Simulation summary

bcc sulfur hexafluoride in Im-3m, No. 229, at 2 GPa / HISS / calculated smallest direct gap 10.84 eV
In4SiO8 in C2/m, No. 12 / PBEsol / isotropic shear modulus μ (Hill approximation) 42.15 GPa / E_VRH 105.8 GPa / ν_VRH 0.255 / longitudinal sound speed in the polycrystalline material 4.600 km s⁻¹ / polycrystalline transverse sound velocity 2.637 km s⁻¹